According to ωB97X-D3(BJ), gaseous SiCl3⁺ (singlet, cation of: silicon trichloride) has a center–ligand internuclear distance R(Si–Cl) of 1.942 Å and a θ_Cl-Si-Cl of 120 deg.